First-principles data

hexagonal HfSb (hafnium antimonide) (P6$_{3}$/mmc, #194)
functional: DFT (r2SCAN)
unscreened plasma energy of free electrons: 3.54 eV
least unscreened plasma energy over polarisations: 2.62 eV
lowest plasmon: 17.41 eV
sunlight absorbed by an opaque piece: 52 %
daylight through a 10 nm film: 33 %
width of hyperbolic range: 0.00 eV

rhombohedral ScTaV$_{2}$O$_{6}$ (scandium tantalum vanadium oxide) (R3, #146)
functional: hybrid DFT (HSE06)
calculated band gap: 2.39 eV